Calculated properties

orthorhombic BaLuCuS3 [Cmcm] by MACE-MPA-0 (machine-learned potential) => formation energy -1.7 eV per atom
ZrV2Se4 [Cm] by r²SCAN => formation energy -1.3 eV per atom
monoclinic Zr3CoBi [P21/m] by GGA-PBEsol => formation energy -0.4 eV per atom
TiZr2C2 [Immm] by AM05 (remark: doubtful: it includes the strain energy of another functional's geometry) => formation energy -0.7 eV per atom
monoclinic V4CuAgGa2 [Pm] by HSE => formation energy -0.1 eV per atom
tetragonal MnNi6Cu [P4/mmm] by r2SCAN+rVV10 => formation energy -0.1 eV per atom
monoclinic CsTaI6 [C2/m] by PET-OMat-S (machine-learned potential) => formation energy -0.9 eV per atom
cubic ScNi4Li [F-43m] by RPA@r2SCAN (remark: doubtful: it includes the strain energy of another functional's geometry) => formation energy -0.3 eV per atom